Simulation summary

| crystal | symmetry | case | method | remark | result |
|---|---|---|---|---|---|
| Ag14SnGe | Amm2 | - | DFT-HSE06 | - | DOS near E_F (about ±0.4 eV) 0.254 states/eV per atom |
| In3Pd2 | P-3m1 | - | DFT (LDA) | - | DOS near E_F (about ±0.4 eV) 0.298 states/eV per atom |
| Hf3Si2 | P4/mbm | beryllium incorporated on the silicon sublattice (Be_Si), 1 out of 12 | HISS | - | DOS near E_F (about ±0.4 eV) 0.499 states/eV per atom |
| Hf2Se3TaTe3 | P1 | - | BEEF-vdW | - | DOS near E_F (about ±0.4 eV) 0.407 states/eV per atom |
| C3Ge7Si4 | Cm | tin incorporated on the carbon sublattice (Sn_C) (site 1 of 3), 1 out of 9 | DFT-PBEsol | doubtful: it relaxed to a cell whose proportions differ from the given one's by over 8% | DOS near E_F (about ±0.4 eV) 0.097 states/eV per atom |
| ThCr2Si2-type Co2LaP2 | I4/mmm | nickel incorporated on the cobalt sublattice (Ni_Co), dopant: Ni, 25% | DFT-PBEsol | - | DOS near E_F (about ±0.4 eV) 0.803 states/eV per atom; total spin moment per cell 1.83 μ_B; maximum spin magnetic moment on a single atom 0.545 μ_B |
| permingeatite (Cu3SbSe4) | - | gallium incorporated on the copper sublattice (Ga_Cu) (site 2 of 2), 1 out of 12 | WC | - | DOS near E_F (about ±0.4 eV) 0.413 states/eV per atom |
| yttrium disilicide | P6/mmm | - | TM | - | DOS near E_F (about ±0.4 eV) 0.526 states/eV per atom |